{"formula": "an As dangling bond (backed by one As, one Ga and one In) near the interface of Al2O3 on As-terminated In0.5Ga0.5As(001)", "case": "1.4 Å into the In0.5Ga0.5As from interface 2, the lower As-terminated (001) face of In0.5Ga0.5As against Al2O3, total charge 0, reaction: As-H → H in one of that atom's back bonds", "xc": "DFT (r2SCAN)", "remark": "one path at one site in one model; the bonds that change differ from those named; not checked against measurements", "energy of the transition state relative to the neutral passivated site alone [eV]": 0.86, "energy of the final state relative to the neutral passivated site alone [eV]": -0.49}
{"formula": "Al3O3N in the amorphous state", "case": "reaction Al-N + NH3 → Al-NH2 + H-N of one molecule with one Al-N bond, at one 1.88 Å bond picked for a low transition state and for a low product, with the attacked Al bonded to 4 O and 1 N, and the leaving N to 4 Al at angles of 89°, 109° and 110° to the bond", "xc": "r2SCAN on r2SCAN+rVV10 geometries", "remark": "the same calculation in r2SCAN+rVV10 missed its lab check on reaction energies; a learned potential made the glass; other bonds change too; the search is unsure in glasses with a metal; the attacked bond doesn't fully break", "reaction energy (from the free gas and the empty glass, negative if favourable) [eV]": -0.71}